{"formula": "TiRu3Al2", "sg": "Cmmm", "case": "(010) surface, 6.3 Å film", "xc": "HSE06 hybrid DFT", "computed electronic band gap [eV]": 0.0}
{"formula": "Ga5P3As2", "sg": "Imm2", "case": "(100) facet, 5.9 Å film", "xc": "HSE06 hybrid DFT", "mean nearest-neighbour distance [angstrom]": 2.363, "slab thickness between the outermost nuclei [angstrom]": 4.498, "minimum interatomic distance [angstrom]": 2.326}
{"formula": "Co2WGe2", "sg": "Fmmm", "xc": "HSE06 hybrid DFT", "volume per atom [Å3/atom]": 13}
{"formula": "trigonal Na3InCl6", "case": "(0001) facet, 6.2 Å film", "xc": "HSE06 hybrid DFT", "computed electronic band gap [eV]": 5.4}
{"formula": "La6Te3SeS2", "sg": "C2/m", "xc": "DFT (PBEsol)", "D(E) averaged from about 0.4 eV below to about 0.4 eV above E_F [states/eV per atom]": 0.509}
{"formula": "Ba2Zr2O5", "sg": "P4/mmm", "case": "substitutional Ca impurity at the Ba site (8-fold site), 1 in 8", "xc": "r2SCAN meta-GGA", "cell length a [angstrom]": 4.198, "c [angstrom]": 8.171, "average distance from the dopant site to its 8 nearest neighbors [angstrom]": 2.796, "relative change in volume per atom [%]": -1.979}
{"formula": "HfMoGe", "sg": "Pnma", "case": "(100) surface, 10.4 Å film", "xc": "BEEF-vdW", "D(E) averaged from about 0.2 eV below to about 0.2 eV above E_F [states/eV per atom]": 0.606}
{"formula": "MnFeCo2Ni4", "sg": "P4/mmm", "case": "Pt substituting for Co (next to 4 Mn and 8 Ni), 1 in 8", "xc": "r2SCAN meta-GGA", "D(E) averaged from about 0.4 eV below to about 0.4 eV above E_F [states/eV per atom]": 0.610, "spin polarization P close to the Fermi level [%]": -45.44, "net magnetic moment of the simulation cell (spin only) [μ_B]": 49.41, "largest atomic spin magnetic moment [μ_B]": 3.560}
{"formula": "Sr2Ni4GaGe", "sg": "P21/m", "xc": "PET-OMat-S (machine-learned potential)", "E_f [eV per atom]": -0.4}
{"formula": "Sr2Pt3GaSi4", "sg": "P-4m2", "case": "neutral Ga-on-Si antisite defect (site 3 of 3), 30-atom cell, from the pure elements", "xc": "PET-MAD-S 1.6 (machine-learned potential)", "formation energy E_f [eV]": -0.1}
{"formula": "Sc4C2SSe", "sg": "P-6m2", "case": "(11-20) surface, 5.2 Å film", "xc": "r2SCAN meta-GGA", "CBM depth below vacuum [eV]": 3.5}
{"formula": "Y2RuNi", "sg": "P4/mmm", "xc": "v2-sregTM", "computed electronic band gap [eV]": 0.0}
{"formula": "Ag2CdSnSe4", "sg": "Pm", "case": "substitutional Zn impurity at the Cd site, 1 in 4", "xc": "DFT-LDA", "remark": "doubtful: it includes the strain energy of another functional's geometry", "energy of substitution [eV]": -0.4}
{"formula": "YBiSb4O8BrCl", "sg": "I4mm", "xc": "DFT (PBEsol)", "static dielectric constant κ": 47}
{"formula": "Sc2Au4ZnGa", "sg": "R-3m", "xc": "HISS", "D(E) averaged from about 0.2 eV below to about 0.2 eV above E_F [states/eV per atom]": 0.354}
{"formula": "In4AlN3P2", "sg": "R3m", "xc": "HSE06 hybrid DFT", "remark": "doubtful: it includes the strain energy of another functional's geometry", "E_f [eV per atom]": -0.1}